Calculated properties

DFT (r2SCAN) predicts that a Ga atom (bonded to 4 O; 2.34 Å from the defect) at interstitial H (charge -1; as a hydroxyl; nearest metals Ga at 2.3 Å, Ga at 2.4 Å, Ga at 2.6 Å, Zn at 2.7 Å and Ga at 3.1 Å) in amorphous ternary oxide containing gallium and zinc in a mole ratio of 5 to 1 (remark: not checked against measurements; a learned potential made the glass; metals trap two of the electrons; without the cell's charged background, about 0.2 eV higher per unit of positive charge; with the core hole its sign may differ) has an initial-state contribution to the Ga 1s binding energy shift from the average over Ga atoms in the defect-free film of -0.16 eV and an initial-state contribution to the Ga 1s binding energy shift, referenced to the same atom with no defect present of -0.06 eV. DFT (r2SCAN) predicts that a Ga atom (bonded to 4 O; 3.31 Å from the defect) at an O vacancy (charge +2; the missing O was bonded to 2 In and 1 Ga; nearest metals In at 2.0 Å, Ga at 2.1 Å, Ga at 2.5 Å, In at 2.7 Å and Ga at 3.3 Å) in amorphous InGaZnO4 generated with a cooling rate of 3 K/ps (remark: not checked against measurements; a learned potential made the glass; without the cell's charged background, about 0.2 eV higher per unit of positive charge; with the core hole its sign may differ) has an initial-state contribution to the Ga 1s binding energy shift from the average over Ga atoms in the defect-free film of 0.01 eV and an initial-state contribution to the Ga 1s binding energy shift, referenced to the same atom with no defect present of -0.21 eV. DFT (r2SCAN) gives a Ga atom (bonded to 4 O; to 5 O without the defect; 3.38 Å from the defect) at an O vacancy holding one H (charge -1; as H on metal; the missing O was bonded to 1 In, 1 Ga and 1 Zn; nearest metals Zn at 1.9 Å, Ga at 1.9 Å, In at 2.2 Å, Ga at 3.2 Å and In at 3.7 Å) in amorphous In-Ga-Zn-O (In:Ga:Zn = 3:2:1) (remark: not checked against measurements; a learned potential made the glass; metals trap two of the electrons, and in HSE06 such forms are almost never as stable as charge +1; without the cell's charged background, about 0.2 eV higher per unit of positive charge; with the core hole its sign may differ) an initial-state contribution to the Ga 1s binding energy shift from the average over Ga atoms in the defect-free film of 0.10 eV and an initial-state contribution to the Ga 1s binding energy shift, referenced to the same atom with no defect present of 0.03 eV. DFT (r2SCAN) predicts that a Ga atom (bonded to 4 O; 2.02 Å from the defect) at an O vacancy (charge +2; the missing O was bonded to 3 Ga; nearest metals Ga at 2.0 Å, Ga at 2.5 Å, Ga at 3.1 Å, Ga at 3.5 Å and Ga at 3.5 Å) in amorphous ternary oxide containing gallium and zinc in a mole ratio of 2 to 1 (remark: not checked against measurements; a learned potential made the glass; without the cell's charged background, about 0.2 eV higher per unit of positive charge; with the core hole its sign may differ) has an initial-state contribution to the Ga 1s binding energy shift from the average over Ga atoms in the defect-free film of 0.36 eV and an initial-state contribution to the Ga 1s binding energy shift, referenced to the same atom with no defect present of 0.24 eV. DFT (r2SCAN) gives a Ga atom (bonded to 4 O; 3.30 Å from the defect) at an O vacancy (charge +2; the missing O was bonded to 2 Ga and 1 Zn; nearest metals Ga at 1.9 Å, Zn at 2.0 Å, Ga at 2.7 Å, Ga at 3.3 Å and Zn at 3.4 Å) in amorphous Ga-Zn oxide (Ga:Zn = 1:1) (remark: not checked against measurements; a learned potential made the glass; without the cell's charged background, about 0.2 eV higher per unit of positive charge; with the core hole its sign may differ) an initial-state contribution to the Ga 1s binding energy shift from the average over Ga atoms in the defect-free film of -0.02 eV and an initial-state contribution to the Ga 1s binding energy shift, referenced to the same atom with no defect present of 0.19 eV. DFT (r2SCAN) gives a Ga atom (bonded to 5 O; 3.39 Å from the defect) at an O vacancy holding one H (charge +1; as H on metal; the missing O was bonded to 1 In and 2 Ga; nearest metals Ga at 1.6 Å, In at 2.2 Å, Ga at 2.8 Å, In at 3.4 Å and Ga at 3.6 Å) in amorphous ternary oxide containing indium and gallium in a mole ratio of 1 to 1 (remark: not checked against measurements; a learned potential made the glass; includes a lasting rearrangement of the glass; without the cell's charged background, about 0.2 eV higher per unit of positive charge; with the core hole its sign may differ) an initial-state contribution to the Ga 1s binding energy shift from the average over Ga atoms in the defect-free film of 0.11 eV and an initial-state contribution to the Ga 1s binding energy shift, referenced to the same atom with no defect present of 0.23 eV. DFT (r2SCAN) predicts that a Ga atom (bonded to 5 O; 2.80 Å from the defect) at interstitial H (charge -1; as H on metal; nearest metals Ga at 1.7 Å, Zn at 1.8 Å, Ga at 2.8 Å, Ga at 3.0 Å and Ga at 3.1 Å) in amorphous In-Ga-Zn-O (In:Ga:Zn = 1:4:1) (remark: not checked against measurements; a learned potential made the glass; usually not the lowest form at this charge; without the cell's charged background, about 0.2 eV higher per unit of positive charge; with the core hole its sign may differ) has an initial-state contribution to the Ga 1s binding energy shift from the average over Ga atoms in the defect-free film of -0.06 eV and an initial-state contribution to the Ga 1s binding energy shift, referenced to the same atom with no defect present of -0.02 eV. DFT (r2SCAN) gives a Ga atom (with a share of the trapped electrons; neighbours O at 1.86, 1.91 and 2.28 Å; H at 1.79 Å; nearest metal Ga at 2.47 Å; 1.38 Å from the defect) at an O vacancy holding one H (charge -1; as H on metal; the missing O was bonded to 2 Ga; nearest metals Ga at 1.4 Å, Ga at 1.7 Å, Ga at 2.6 Å, In at 2.9 Å and In at 3.5 Å) in amorphous In-Ga oxide (In:Ga = 1:2) (remark: not checked against measurements; a learned potential made the glass; metals trap two of the electrons, and in HSE06 such forms are almost never as stable as charge +1; without the cell's charged background, about 0.2 eV higher per unit of positive charge; with the core hole its sign may differ) an initial-state contribution to the Ga 1s binding energy shift from the average over Ga atoms in the defect-free film of -0.04 eV and an initial-state contribution to the Ga 1s binding energy shift, referenced to the same atom with no defect present of 0.35 eV.